Calculated properties

Q: What does PBEsol ΔSCF on r2SCAN+rVV10 geometries give for an O atom (in O2S; bonded to S) of reacted SO2 (inserted into a surface Si-Si bond) on dimerized Si(100) (2×1) with a monolayer of H, one on each dimer atom (0.85 nm⁻² coverage) (remark: not checked against measurements; other products may be lower)?
A: The chemical shift ΔE$_{b}$ of the oxygen 1s binding energy relative to oxygen bonded to sulfur in SO$_{2}$ vapour is -4.59 eV.

Q: What does DFT-PBEsol give for In at the bcc Mo Σ5 (210)[001] symmetric tilt GB (solute concentration at the boundary of 1 atom/0.89 nm²) (remark: the same calculation in r2SCAN missed its lab check)?
A: The segregation energy at the most stable site, relative to a substitutional site in bulk Mo (negative = favorable segregation) is -1.02 eV.